DFT results

HfO2/SiO2 on Si(001), Hf atom (bonded to 7 O at 1.95 to 2.48 Å; 2.5 Å from the defect's centre; 4.7 Å into the amorphous HfO2 from the SiO2/HfO2 interface nearest the channel's upper face) at an O vacancy (charge +2; 4.5 Å into the amorphous HfO2 from the SiO2/HfO2 interface nearest the channel's upper face) in a stack by r2SCAN ΔSCF on HSE06 geometries (remark: atoms' shifts narrowly missed their lab check; one small model of the interface; includes a wider rearrangement of the stack; without the defect, a final state kept from drawing electrons into an empty level; a final state kept from drawing electrons into an empty level; the frozen core made Hf's shifts 21% too large in test molecules) → ΔEB(Hf 4f) relative to the same atom in the defect-free system -0.27 eV
vapor-phase conversion of Ru(PF3)4 into RuH(CH3)(PF3)4 via CH4 oxidative addition by ωB97M-V//ωB97X-D3(BJ) (remark: this method missed its lab check on transition metals' reaction enthalpies) → enthalpy of reaction at 298 K -82.9 kJ/mol, reaction Gibbs free energy (T = 100 °C, p = 1 bar) -24.7 kJ/mol, reaction Gibbs free energy (T = 200 °C, p = 1 bar) -9.3 kJ/mol, reaction Gibbs free energy (T = 300 °C, p = 1 bar) 5.8 kJ/mol, reaction Gibbs free energy (T = 400 °C, p = 1 bar) 20.7 kJ/mol
a-InGaZnO (In:Ga:Zn = 1:3:2), O atom (bonded to 1 In and 2 Zn; 2.88 Å from the defect) at interstitial H (charge +1; as a hydroxyl; nearest metals Ga at 2.4 Å, Zn at 2.6 Å, Ga at 2.7 Å, Ga at 2.9 Å and Zn at 3.0 Å) by LAK on r2SCAN geometries (remark: such values missed their lab check; a learned potential made the glass) → ¹⁷O NMR quadrupolar coupling parameter C_Q 3.89 MHz
indium gallium zinc oxide (ZnInGaO4) (R3m), Fe substitutional on In, ordered structure, charge state +1, 4 unpaired electrons, phonon-carrier scattering neglected, defect concentration 1×10²⁰ cm⁻³, directionally averaged by HSE06 (partly with r2SCAN force constants) + T-matrix and Boltzmann transport (remark: the same calculation in r2SCAN missed its lab check on dopants that give free carriers; the defect's scattering is probably a little low; leaves out scattering by the defect's spin or reorientation; the change in the bonds probably reaches beyond the atoms calculated; the real, disordered material conducts heat much less well) → lattice thermal conductivity (T = 300 K, boundary mean free path Λb = 20 nm) 5.17 W/m·K, lattice thermal conductivity (T = 300 K, boundary mean free path Λb = 100 nm) 8.87 W/m·K, lattice thermal conductivity (T = 300 K, boundary mean free path Λb = 1000 nm) 14.7 W/m·K